transition-state theory on HSE06-D3(BJ)//r²SCAN+rVV10 predicts that the reaction O-H* + HfCl4 → O-HfCl3* + HCl at a full inhibitor layer of trimethoxy(propyl)silane (bound by Si(nPr)(OMe)3 + H* → SiC5H13O2* + CH4O; 2.8 per nm²) on a-SiO₂ (4.1 OH/nm²) (1.45 nm² cell, gas at 10 Pa) (remark: not checked against measurements; one patch of a glass that a learned potential made; the separated products may be too high; the slab has a lower form; with estimated vibrations) has an activation energy from the local Arrhenius slope for gaseous product desorption at 250 °C of 0.51 eV and a decadic logarithm of the rate constant for release of the gaseous product from the surface in s⁻¹ at 250 °C of 10.7.